Simulation summary

When an O atom (bonded to 3 In; 2.97 Å from the defect) at interstitial H (charge -1; as H on metal; nearest metals In at 1.9 Å, In at 2.0 Å, In at 2.7 Å, In at 2.9 Å and In at 3.4 Å) in amorphous In-Zn-O with In:Zn = 5:1 is calculated with HSE06 on r²SCAN geometries (remark: such values missed their lab check; a learned potential made the glass; usually not the lowest form at this charge; includes a lasting rearrangement of the glass), the ¹⁷O quadrupole coupling constant (C_Q) is 4.84 MHz.
When Co solute at the bcc W Σ7 (321)[-111] STGB (replacing W, 2.66 solute atoms per nm²) is calculated with PBEsol + Landauer transport (remark: the same calculation in r2SCAN missed its lab check on pure metals' clean boundaries; the functionals differ widely on the added resistance; what a magnetic solute adds depends strongly on the functional; the functionals differ on the solute's moment; may not be converged; its magnetic state is unsure), the spin-resolved specific resistance (spin up) is 2.69 fΩ m² and the spin-down RA product is 2.69 fΩ m².
When the reaction Ga* + 3 F* + 3 Hacac(g) → Ga vacancy + Ga(acac)3(g) + 3 HF(g) at a top Ga atom (originally bonded to 3 F and 2 O) on fluorinated β-phase Ga2O3(010) with 11.6 F per square nanometre (surface area of 1.37 nm² per cell) is calculated with RPBE//r²SCAN+rVV10 (remark: r2SCAN+rVV10 missed its lab check on which materials etch; the surface is metastable, as it has a lower form), the ΔE_rxn per atom removed (overall reaction) is 2.05 eV.
When the gas-phase reaction NbBr3 → NbBr2 + Br is calculated with a collision-limit estimate on ωB97M-V//PBE0-D3(BJ) (remark: not checked against measurements), the log10 of an upper bound on the high-pressure rate constant in s⁻¹ at 200 °C is -22.1, the log10 of an upper bound on the high-pressure rate constant in s⁻¹ at 300 °C is -15.4 and the log10 of an upper bound on the high-pressure rate constant in s⁻¹ at 400 °C is -10.7.